First-principles data

WF6 adsorbed at the a-Al2O3 surface with an F density of 7.2 per nm², associative (non-dissociative) adsorption at 0.90 nm⁻² by r2SCAN+rVV10 (remark: not checked against measurements; one small patch, and a learned potential made the glass; the surface is metastable, as it has a lower form; a bond of the surface opens) => adsorption energy (negative if bound) -2.03 eV
O3 adsorbed on bare bixbyite Y2O3(111), coverage 0.52 per nm², intact by r2SCAN+rVV10 (remark: the gap nearly closes, so it's sensitive to the cell and method) => adsorption energy (negative if bound) -1.96 eV
Al(CH3)2Cl on Al/Ni-terminated NiAl(110) with 8.5 preadsorbed CO per nm², supercell area of 0.94 nm² by r2SCAN+rVV10//rev-vdW-DF2 (remark: the same calculation in rev-vdW-DF2 missed its lab check on clean surfaces) => adsorption energy E_ads (negative = bound) -0.67 eV
clean anatase TiO2(101) with adsorbed SiI4, associative (non-dissociative) adsorption at 0.86 nm⁻² by RPBE-D3//r2SCAN+rVV10 (remark: not checked against measurements; at best metastable, as a reacted form is lower in r2SCAN+rVV10) => adsorption energy (negative if bound) -0.65 eV
surface-bound NO on (10-11)-oriented hexagonal MoSi2 with silicon termination by RPBE//rev-vdW-DF2 (remark: the same calculation in rev-vdW-DF2 missed its lab check; some starts fell apart, so it may be short-lived) => adsorption energy E_ads (negative = bound) -1.57 eV, formation energy relative to NH3(g), H2O(g) and H2(g) 2.53 eV
TaCl5/α-quartz SiO2(0001) (bare, Si–O–Si-terminated), associative (non-dissociative) adsorption at 0.70 nm⁻² by ωB97M-V//r2SCAN+rVV10 (remark: not checked against measurements) => adsorption energy (negative if bound) -0.49 eV
NO adsorbed on a free monolayer of MoS2, with one top S in 16 missing, coverage 0.72 per nm², intact by r2SCAN+rVV10 (remark: not checked against measurements) => adsorption energy (negative if bound) -2.69 eV
NH3 on the monoclinic HfO2(-111) facet, hydroxylated with 2.3 terminal and 2.3 bridging OH per nm² and carrying 2.3 H2O per nm², associative (non-dissociative) adsorption at 0.76 nm⁻² by rev-vdW-DF2//r2SCAN+rVV10 (remark: not checked against measurements) => adsorption energy (negative if bound) -1.05 eV
Ti(OMe)4 adsorbed on bare Mo(110), associative (non-dissociative) adsorption at 0.89 nm⁻² by vdW-DF2 (remark: the same calculation in r2SCAN+rVV10 missed its lab check; counts from the monomer, though the vapour can be largely dimers) => adsorption energy (negative if bound) -2.03 eV
CH3OH adsorbed on Si-terminated Mo5Si3(110) by rev-vdW-DF2 (remark: this method missed its lab check) => adsorption energy E_ads (negative = bound) -0.63 eV, formation energy relative to CH4(g), H2O(g) and H2(g) 0.54 eV
hexafluoroacetylacetone (enol) adsorbed on Si0.5Ge0.5(100)-(2×1), with one H on each dimer atom, associative (non-dissociative) adsorption at 0.82 nm⁻² by rev-vdW-DF2//r2SCAN+rVV10 (remark: not checked against measurements; one random arrangement of the alloy; at best metastable, as a reacted form is lower in r2SCAN+rVV10) => adsorption energy (negative if bound) -0.34 eV
HiPr-amd adsorbed on Co(0001), HiPr-amd: N,N'-diisopropylacetamidine by rev-vdW-DF2 (remark: this method missed its lab check) => adsorption energy E_ads (negative = bound) -1.50 eV, formation energy relative to CH4(g), NH3(g) and H2(g) 5.20 eV
aniline adsorbed on Si(100)-(2×1), with one OH and one H on each dimer, and every OH on the same side of the row, associative (non-dissociative) adsorption at 0.85 nm⁻² by r2SCAN+rVV10 (remark: not checked against measurements) => adsorption energy (negative if bound) -0.77 eV
SiH2Me2 adsorbed on bare Cu(111), associative (non-dissociative) adsorption at 1.14 nm⁻² by r2SCAN+rVV10 (remark: this method missed its lab check) => adsorption energy (negative if bound) -0.78 eV
SiBr4/TiSi2(021) adsorption system (C49 phase, Si outermost layer, axes ordered a < c < b) by RPBE//rev-vdW-DF2 (remark: the same calculation in rev-vdW-DF2 missed its lab check) => adsorption energy E_ads (negative = bound) 0.22 eV, formation energy relative to HBr(g), SiH4(g) and H2(g) -2.41 eV
TaCl5 adsorbed on TiN(111), with a full layer of NH in the places of the next N, coverage 1.08 per nm², intact by r2SCAN+rVV10 (remark: not checked against measurements; an idealized termination) => adsorption energy (negative if bound) -1.05 eV